Calculated properties

| compound | system | method | remark | energy change on moving the solute from a substitutional site in bulk Mo to the most stable segregation site [eV] |
|---|---|---|---|---|
| Be segregated at the Σ9 (114)[11̄0] symmetric tilt grain boundary in bcc Mo | 0.84 nm² per solute atom | GGA-PBEsol | the same calculation in r2SCAN missed its lab check | -1.13 |